First-principles data

Task: estimate the r2SCAN+rVV10 result for one Pd atom on free-standing monolayer h-BN with a single B vacancy, at 6% biaxial tension (remark: this method missed its lab check).
Answer: binding energy (at its deepest site, against the free atom, positive if bound) 6.16 eV, energy relative to the free atom (at the transition state for passing through) -5.59 eV, energy relative to bulk Pd (at its deepest site) -1.72 eV, energy relative to bulk Pd (at the transition state for passing through) -1.15 eV, energy relative to an adatom on the pristine sheet (at its deepest site) -4.54 eV and energy relative to an adatom on the pristine sheet (at the transition state for passing through) -3.97 eV

Task: estimate the r2SCAN+rVV10 result for one Hf atom on free-standing graphene with a 21.8° tilt boundary of pentagons and heptagons (remark: this method missed its lab check).
Answer: binding energy (at its deepest site, against the free atom, positive if bound) 2.77 eV, energy relative to the free atom (at the transition state for passing through) 1.69 eV, energy relative to bulk Hf (at its deepest site) 3.92 eV, energy relative to bulk Hf (at the transition state for passing through) 8.38 eV, energy relative to an adatom on the pristine sheet (at its deepest site) -1.13 eV and energy relative to an adatom on the pristine sheet (at the transition state for passing through) 3.33 eV

Q: What does RPBE on r2SCAN+rVV10 geometries give for one Pb atom on a defect-free, freestanding hexagonal SiO2 bilayer (remark: the same calculation in r2SCAN+rVV10 missed its lab check)?
A: The binding energy (at its deepest site, against the free atom, positive if bound) is -0.07 eV and the energy relative to the free atom (at the transition state for passing through) is 2.78 eV.

Task: estimate the RPBE on r2SCAN+rVV10 geometries result for one V adatom on free-standing monolayer 1H-MoS2 with a 21.8° pentagon-heptagon tilt boundary containing Mo-Mo bonds (remark: the same calculation in r2SCAN+rVV10 missed its lab check).
Answer: binding energy (at its deepest site, against the free atom, positive if bound) 4.41 eV, energy relative to the free atom (at the transition state for passing through) -3.84 eV, energy relative to an adatom on the pristine sheet (at its deepest site) -2.39 eV and energy relative to an adatom on the pristine sheet (at the transition state for passing through) -1.82 eV

Q: What does HSE06+rVV10 on r2SCAN+rVV10 geometries give for one tungsten atom on an unsupported, defect-free monolayer of 1H-MoTe2 (remark: the same calculation in r2SCAN+rVV10 missed its lab check)?
A: The binding energy (at its deepest site, against the free atom, positive if bound) is 6.36 eV and the energy relative to the free atom (at the transition state for passing through) is -1.39 eV.

Task: estimate the r2SCAN+rVV10 result for one Ag atom on free-standing pristine monolayer 1T-ZrS2 (remark: this method missed its lab check).
Answer: binding energy (at its deepest site, against the free atom, positive if bound) 1.73 eV and energy relative to bulk Ag (at its deepest site) 1.44 eV

Task: estimate the PBEsol on rescaled r2SCAN geometries result for the Ag-C pair (Ag on Cu's site and interstitial C) in Cu (space group Fm-3m, no. 225) (supercell with 108 lattice sites) (remark: not checked against measurements).
Answer: binding energy (of the most stable configuration found, positive if they attract) 0.081 eV

Task: estimate the rev-vdW-DF2 on r2SCAN+rVV10 geometries result for one Li adatom on freestanding perfect 1H-WSe2 monolayer with the in-plane lattice expanded by 4% biaxially (remark: the same calculation in r2SCAN+rVV10 missed its lab check).
Answer: binding energy (at its deepest site, against the free atom, positive if bound) 1.62 eV and energy relative to the free atom (at the transition state for passing through) 0.98 eV

Task: estimate the r2SCAN+rVV10 result for single rhodium atom on free-standing graphene with a C monovacancy under a 6% biaxial tensile strain (remark: this method missed its lab check).
Answer: binding energy (at its deepest site, against the free atom, positive if bound) 9.10 eV, energy relative to the free atom (at the transition state for passing through) -7.69 eV, energy relative to bulk Rh (at its deepest site) -3.32 eV, energy relative to bulk Rh (at the transition state for passing through) -1.90 eV, energy relative to an adatom on the pristine sheet (at its deepest site) -7.07 eV and energy relative to an adatom on the pristine sheet (at the transition state for passing through) -5.65 eV

Q: What does rev-vdW-DF2 on r2SCAN+rVV10 geometries give for one cesium atom on an unsupported, defect-free monolayer of 1H-MoTe2 (remark: the same calculation in r2SCAN+rVV10 missed its lab check)?
A: The binding energy (at its deepest site, against the free atom, positive if bound) is 1.42 eV and the energy relative to the free atom (at the transition state for passing through) is 5.77 eV.

Task: estimate the rev-vdW-DF2 on r2SCAN+rVV10 geometries result for Li adatom on a free-standing 1H-MoS2 monolayer with a V_S2 column vacancy (top and bottom S of the same column missing) (remark: the same calculation in r2SCAN+rVV10 missed its lab check).
Answer: binding energy (at its deepest site, against the free atom, positive if bound) 2.46 eV and energy relative to an adatom on the pristine sheet (at its deepest site) -0.74 eV

Task: estimate the r2SCAN+rVV10 result for one antimony atom on a free-standing graphene sheet with a double-vacancy defect (remark: this method missed its lab check).
Answer: binding energy (at its deepest site, against the free atom, positive if bound) 4.22 eV, energy relative to the free atom (at the transition state for passing through) -3.23 eV, energy relative to bulk Sb (at its deepest site) -1.43 eV, energy relative to bulk Sb (at the transition state for passing through) -0.44 eV, energy relative to an adatom on the pristine sheet (at its deepest site) -4.05 eV and energy relative to an adatom on the pristine sheet (at the transition state for passing through) -3.06 eV